Simulation summary

According to r²SCAN ΔSCF on r²SCAN+rVV10 geometries, a C atom (in C2H5Al; bonded to 2 H, C and Al) of reacted AlEt3 (split into C2H5Al (on Pt) and 2 × C2H5 (on Pt)) on clean (111) surface of platinum (0.94 nm⁻² coverage) (remark: not checked against measurements; other products may be lower) has a core-level C 1s binding-energy shift (relative to C bonded to 2 H, C and Al in gaseous AlEt3, after adding the adsorbate-free surface's work function) of -0.25 eV, an initial-state part of the C 1s shift (relative to C bonded to 2 H, C and Al in gaseous AlEt3, after adding the adsorbate-free surface's work function) of 1.68 eV and a final-state (screening) part of the C 1s shift (relative to C bonded to 2 H, C and Al in gaseous AlEt3, after adding the adsorbate-free surface's work function) of -1.93 eV.
According to r²SCAN ΔSCF on r²SCAN+rVV10 geometries, a C atom (bonded to 3 H and C; one of 2 alike) of intact adsorbed iPrOH on fluorinated m-HfO2(-111) slab with 18.3 F atoms per nm² of surface (0.76 nm⁻² coverage) (remark: not checked against measurements; the surface is metastable, as it has a lower form; a bond of the surface opens) has a core-level C 1s binding-energy shift relative to C bonded to 3 H and C in gaseous iPrOH, a mean over 2 such atoms of 0.40 eV, an initial-state part of the C 1s shift (relative to C bonded to 3 H and C in gaseous iPrOH, a mean over 2 such atoms) of 1.33 eV and a final-state (screening) part of the C 1s shift (relative to C bonded to 3 H and C in gaseous iPrOH, a mean over 2 such atoms) of -0.93 eV.